Calculated properties

Compound & Symmetry & Case & Theory & Remark & Result \\
\hline
Sn$_2$S$_3$Se & Pm & - & rVV10 & without LO-TO splitting & top zone-centre optical mode 298 cm⁻¹ \\
MgCuAgHfTe4 & I-4 & - & LDA & doubtful: it includes the strain energy of another functional's geometry & mixing enthalpy with respect to I-42m MgCu$_2$HfTe$_4$ and I-42m MgAg$_2$HfTe$_4$ -8.214 meV/atom \\
inverse perovskite La$_3$InO & - & ε_[110] = +2.25%, uniaxial & r2SCAN & - & volume per atom 26.6 Å³ per atom \\
Zn$_4$SSe$_2$Te & Amm2 & - & BEEF-vdW & - & polycrystalline transverse sound velocity 2.297 km s⁻¹; θ$_D$ from elastic constants 262.1 K \\